| Crystal | Symmetry | Functional | Result |
|---|---|---|---|
| monoclinic Sr2In3Sn | Cm | r2SCAN | plasma frequency 3.06 eV; rms Fermi velocity 5.34 ×10⁵ m/s; resistivity times mean free path 29.9 ×10⁻¹⁶ Ω m²; lowest plasma frequency 2.39 eV; highest plasma frequency 3.59 eV; resistivity times mean free path along best axis 23.4 ×10⁻¹⁶ Ω m² |
| tetragonal ordered Zr0.2Ti0.8 | I4/m | r2SCAN | plasma frequency 3.28 eV; rms Fermi velocity 2.65 ×10⁵ m/s; resistivity times mean free path 13.3 ×10⁻¹⁶ Ω m²; lowest plasma frequency 2.92 eV; highest plasma frequency 3.44 eV; resistivity times mean free path along best axis 12.7 ×10⁻¹⁶ Ω m² |
| rhombohedral Cs6PdSb2 | R-3m | r²SCAN+rVV10 | plasma frequency 0.20 eV; rms Fermi velocity 1.77 ×10⁵ m/s; lowest plasma frequency 0.18 eV; highest plasma frequency 0.22 eV |
| Ta2Pd6Pt | C2/m | r2SCAN | plasma frequency 3.31 eV; rms Fermi velocity 3.64 ×10⁵ m/s; resistivity times mean free path 18.2 ×10⁻¹⁶ Ω m²; lowest plasma frequency 2.85 eV; highest plasma frequency 3.59 eV; resistivity times mean free path along best axis 15.4 ×10⁻¹⁶ Ω m² |
| triclinic Mg4Ag2ZnGa2 | P-1 | r2SCAN | plasma frequency 5.39 eV; rms Fermi velocity 9.16 ×10⁵ m/s; resistivity times mean free path 16.6 ×10⁻¹⁶ Ω m²; lowest plasma frequency 4.83 eV; highest plasma frequency 6.29 eV; resistivity times mean free path along best axis 13.0 ×10⁻¹⁶ Ω m² |
| orthorhombic V6Mn5Ir | Immm | r2SCAN | plasma frequency 3.93 eV; rms Fermi velocity 4.02 ×10⁵ m/s; resistivity times mean free path 14.2 ×10⁻¹⁶ Ω m²; lowest plasma frequency 3.82 eV; highest plasma frequency 4.10 eV; resistivity times mean free path along best axis 12.3 ×10⁻¹⁶ Ω m² |
| PtAu2Sn4 | C2/m | r2SCAN | plasma frequency 5.82 eV; rms Fermi velocity 9.40 ×10⁵ m/s; resistivity times mean free path 14.5 ×10⁻¹⁶ Ω m²; lowest plasma frequency 4.39 eV; highest plasma frequency 6.92 eV; resistivity times mean free path along best axis 11.1 ×10⁻¹⁶ Ω m² |
| monoclinic NaAgMnTe3 | P2_1/m | r²SCAN+rVV10 | plasma frequency 2.29 eV; rms Fermi velocity 4.00 ×10⁵ m/s; resistivity times mean free path 40.0 ×10⁻¹⁶ Ω m²; lowest plasma frequency 1.34 eV; highest plasma frequency 3.16 eV; resistivity times mean free path along best axis 22.4 ×10⁻¹⁶ Ω m² |
| monoclinic Tl2PbNi2O6 | C2/m | r²SCAN+U | plasma frequency 2.08 eV; rms Fermi velocity 2.89 ×10⁵ m/s; resistivity times mean free path 36.8 ×10⁻¹⁶ Ω m²; lowest plasma frequency 1.47 eV; highest plasma frequency 2.81 eV; resistivity times mean free path along best axis 21.8 ×10⁻¹⁶ Ω m² |
| tetragonal MoFeRh6 | P4/mmm | r2SCAN | plasma frequency 4.84 eV; rms Fermi velocity 4.37 ×10⁵ m/s; resistivity times mean free path 10.0 ×10⁻¹⁶ Ω m²; lowest plasma frequency 3.88 eV; highest plasma frequency 5.25 eV; resistivity times mean free path along best axis 8.34 ×10⁻¹⁶ Ω m² |
| Sc2PSe | R-3m | r2SCAN | plasma frequency 4.38 eV; rms Fermi velocity 5.99 ×10⁵ m/s; resistivity times mean free path 16.0 ×10⁻¹⁶ Ω m²; lowest plasma frequency 3.45 eV; highest plasma frequency 4.77 eV; resistivity times mean free path along best axis 13.6 ×10⁻¹⁶ Ω m² |
| Sr2Ag2Al | C2/m | r2SCAN | plasma frequency 2.96 eV; rms Fermi velocity 3.97 ×10⁵ m/s; resistivity times mean free path 24.8 ×10⁻¹⁶ Ω m²; lowest plasma frequency 2.23 eV; highest plasma frequency 3.36 eV; resistivity times mean free path along best axis 20.1 ×10⁻¹⁶ Ω m² |
| orthorhombic La3Pd4Sb4 | Immm | r2SCAN | plasma frequency 2.37 eV; rms Fermi velocity 3.74 ×10⁵ m/s; resistivity times mean free path 35.3 ×10⁻¹⁶ Ω m²; lowest plasma frequency 1.40 eV; highest plasma frequency 2.77 eV; resistivity times mean free path along best axis 25.4 ×10⁻¹⁶ Ω m² |
| orthorhombic MoPdPt | Pmmn | r2SCAN | plasma frequency 5.43 eV; rms Fermi velocity 5.02 ×10⁵ m/s; resistivity times mean free path 9.05 ×10⁻¹⁶ Ω m²; lowest plasma frequency 3.95 eV; highest plasma frequency 6.99 eV; resistivity times mean free path along best axis 5.74 ×10⁻¹⁶ Ω m² |
| hexagonal Zr3Ni2RuGa3 | P-62m | r2SCAN | plasma frequency 2.44 eV; rms Fermi velocity 3.56 ×10⁵ m/s; resistivity times mean free path 30.7 ×10⁻¹⁶ Ω m²; lowest plasma frequency 1.66 eV; highest plasma frequency 3.53 eV; resistivity times mean free path along best axis 15.6 ×10⁻¹⁶ Ω m² |
| La2RhAuZn | P21/m | r2SCAN | plasma frequency 2.88 eV; rms Fermi velocity 3.64 ×10⁵ m/s; resistivity times mean free path 22.9 ×10⁻¹⁶ Ω m²; lowest plasma frequency 2.27 eV; highest plasma frequency 3.26 eV; resistivity times mean free path along best axis 19.0 ×10⁻¹⁶ Ω m² |
| Cu6InGe | P-6m2 | r2SCAN | plasma frequency 7.32 eV; rms Fermi velocity 9.52 ×10⁵ m/s; resistivity times mean free path 9.15 ×10⁻¹⁶ Ω m²; lowest plasma frequency 7.16 eV; highest plasma frequency 7.64 eV; resistivity times mean free path along best axis 8.55 ×10⁻¹⁶ Ω m² |
| tetragonal CaVMnP2 | I-4m2 | r2SCAN | plasma frequency 2.26 eV; rms Fermi velocity 2.87 ×10⁵ m/s; resistivity times mean free path 30.1 ×10⁻¹⁶ Ω m²; lowest plasma frequency 1.90 eV; highest plasma frequency 2.42 eV; resistivity times mean free path along best axis 26.5 ×10⁻¹⁶ Ω m² |
| Ti5AuZn6 | Immm | r2SCAN | plasma frequency 2.57 eV; rms Fermi velocity 3.27 ×10⁵ m/s; resistivity times mean free path 25.5 ×10⁻¹⁶ Ω m²; lowest plasma frequency 1.57 eV; highest plasma frequency 3.60 eV; resistivity times mean free path along best axis 13.1 ×10⁻¹⁶ Ω m² |
| monoclinic La2In3Si2 | C2/m | r2SCAN | plasma frequency 3.87 eV; rms Fermi velocity 6.52 ×10⁵ m/s; resistivity times mean free path 22.7 ×10⁻¹⁶ Ω m²; lowest plasma frequency 3.50 eV; highest plasma frequency 4.06 eV; resistivity times mean free path along best axis 20.8 ×10⁻¹⁶ Ω m² |
| PdAu4In2 | Cmmm | r2SCAN | plasma frequency 5.80 eV; rms Fermi velocity 8.32 ×10⁵ m/s; resistivity times mean free path 13.1 ×10⁻¹⁶ Ω m²; lowest plasma frequency 5.43 eV; highest plasma frequency 6.00 eV; resistivity times mean free path along best axis 12.5 ×10⁻¹⁶ Ω m² |
| orthorhombic GaCr2Ti2S8 | Imm2 | r2SCAN | plasma frequency 0.54 eV; rms Fermi velocity 1.77 ×10⁵ m/s; resistivity times mean free path 451 ×10⁻¹⁶ Ω m²; lowest plasma frequency 0.52 eV; highest plasma frequency 0.57 eV; resistivity times mean free path along best axis 317 ×10⁻¹⁶ Ω m² |
| Li3Ce2PaS6 | C2/m | r2SCAN | plasma frequency 1.10 eV; rms Fermi velocity 1.40 ×10⁵ m/s; resistivity times mean free path 67.5 ×10⁻¹⁶ Ω m²; lowest plasma frequency 0.92 eV; highest plasma frequency 1.25 eV; resistivity times mean free path along best axis 55.1 ×10⁻¹⁶ Ω m² |
| monoclinic Mg3Au2Ga4 | C2/m | r2SCAN | plasma frequency 5.73 eV; rms Fermi velocity 8.91 ×10⁵ m/s; resistivity times mean free path 14.1 ×10⁻¹⁶ Ω m²; lowest plasma frequency 5.23 eV; highest plasma frequency 6.07 eV; resistivity times mean free path along best axis 12.8 ×10⁻¹⁶ Ω m² |